Crystal & Space group & Case & experiment & Functional & Remark & Result \\
\hline
AlN & P6$_{3}$mc & temperature: 300, grain: 20 & AlN (wurtzite, P63mc): thermal conductivity 2.85 W/(cm K) (300 K, highest measured value) & Boltzmann equation in PET-MAD, on a structure that the potential relaxed and DFT didn't & - & mean lattice thermal conductivity at 300 K by the Boltzmann equation in a learned potential 284.86 W/(m K); lattice thermal conductivity in its best direction at 300 K by the Boltzmann equation in a learned potential 286.91 W/(m K); lattice thermal conductivity in its worst direction at 300 K by the Boltzmann equation in a learned potential 280.76 W/(m K); ratio of the best direction's lattice thermal conductivity to the worst's at 300 K by the Boltzmann equation in a learned potential 1.02; mean lattice thermal conductivity with one isotope of each element at 300 K by the Boltzmann equation in a learned potential 285.14 W/(m K); mean width of the phonons, as a share of their frequency, at 300 K by the Boltzmann equation in a learned potential 0.21 % \\
Tl3SiTe3 & P-1 & - & - & r2SCAN+rVV10 & - & formation energy -0.31 eV/atom \\
SrLaMnTaO6 & Pc & - & - & r2SCAN+U & - & volume 13.3 Å³/atom \\
ordered SrHf$_{0.25}$Ti$_{0.75}$O$_{3}$ & Cmmm & - & - & r2SCAN+rVV10 & - & formation energy -3.55 eV/atom \\
NaZn(OH)$_{3}$ & P4$_{2}$bc & - & - & HSE06 & - & calculated band gap 5.26 eV \\
Ca$_{2}$SnO$_{4}$ & Cmce & - & - & HSE06, of the electrons alone, at long wavelengths & - & birefringence 0.033; refractive index 1.853 \\
Cu$_{3}$TaTe$_{3}$S & R3m & - & - & r2SCAN & - & electronic permittivity by r2SCAN 8.18 \\
Zn$_{2}$Fe$_{3}$CrO$_{8}$(01$\bar{1}$2) & R$\bar{3}$m & - & - & r2SCAN+U & may be polar & surface energy 1.55 J/m2 \\
NaInSe2 & I-42d & - & - & r2SCAN+rVV10 & without LO-TO splitting & highest zone-center phonon 225 cm-1 \\
orthorhombic MnCoSi & Pnma & - & - & Meep, on r2SCAN & - & contrast of the mask's dense lines 96.7 %; mask's difference in best focus between two pitches 6.0 nm \\
Sc$_{2}$GaS & Cmcm & - & - & r2SCAN+rVV10 & - & bulk modulus 96 GPa \\
CoPd2Te2 & Ibam & - & - & r2SCAN & - & bulk modulus 99 GPa \\
Ta$_{2}$W$_{3}$Re$_{2}$ & I4/mmm & spin-orbit: if heavy & - & Ziman's formula (on r2SCAN's electron-phonon coupling, with PBEsol's spin-orbit correction) & - & rise of the phonon-limited resistivity with temperature at 300 K in r2SCAN, with any correction for spin-orbit coupling 0.361 % per K \\
pseudobrookite Sc$_{2}$TiO$_{5}$ & - & - & - & G₀W₀@r2SCAN, with spin-orbit coupling where it matters, averaged at 300 K, over all directions & - & mean electron mass by G0W0 4.67 mₑ \\
AgTeO$_{3}$ & P2$_{1}$/m & - & - & r2SCAN & - & formation energy -0.82 eV/atom \\
Ra$_{3}$Sc$_{4}$O$_{9}$ & R$\bar{3}$m & - & - & r2SCAN & - & shear modulus 63 GPa; Young's modulus 164 GPa \\